Calculated properties

| Compound | Space group | Case | Theory | Result |
|---|---|---|---|---|
| Al6Cu3NiCo2 | Cm, No. 8 | Cu-site Zn (ZnCu) (site 2 of 3), 1 in every 9 substituted | DFT (PBEsol) | lattice parameter a 8.179 Å; length of lattice vector b 5.800 Å; lattice constant c 6.487 Å; average nearest-neighbor distance at the 14-coordinate dopant site 2.701 Å; ΔV/V (per-atom volumes) 0.638 % |
| silica | P6_322, No. 182 | Si-site Re (ReSi), 8.33% Re doping | r2SCAN meta-GGA | lattice parameter a 5.040 Å; lattice constant c 8.726 Å; average nearest-neighbor distance at the 4-coordinate dopant site 1.895 Å; ΔV/V (per-atom volumes) 2.022 % |
| Ta3Nb2CrC6 | P3m1 | - | r2SCAN meta-GGA | lattice parameter a 3.148 Å; lattice constant c 15.17 Å |
| Fe5Sb4 | I4/m, No. 87 | - | DFT (PBEsol) | lattice parameter a 9.232 Å; lattice constant c 3.612 Å; density ρ 8.267 g cm⁻³; average distance from each atom to its closest neighbor 2.497 Å; minimum interatomic distance 2.438 Å |
| Sc2Se | P6_3/mmc, No. 194 | Se-site S (SSe), 1 in every 8 substituted | r2SCAN meta-GGA | lattice parameter a 3.583 Å; lattice constant c 12.23 Å; average nearest-neighbor distance at the 6-coordinate dopant site 2.653 Å; ΔV/V (per-atom volumes) -0.957 % |
| Si5Ge2Sn3 | Imm2 | - | r2SCAN meta-GGA | lattice parameter a 4.110 Å; length of lattice vector b 4.114 Å; lattice constant c 29.26 Å |
| Al5In2P2As5 | Cm, No. 8 | In-site Hg (HgIn) (next to 4 As), 1 in every 6 substituted | r2SCAN meta-GGA | lattice parameter a 17.78 Å; length of lattice vector b 4.001 Å; lattice constant c 9.990 Å; average nearest-neighbor distance at the 4-coordinate dopant site 2.623 Å; ΔV/V (per-atom volumes) -0.221 % |
| CeLi2N2 | P-3m1, No. 164 | N-site O (ON), 1 in every 12 substituted | DFT (PBEsol) | lattice parameter a 3.554 Å; lattice constant c 5.416 Å; average nearest-neighbor distance at the 7-coordinate dopant site 2.290 Å; ΔV/V (per-atom volumes) 0.117 % |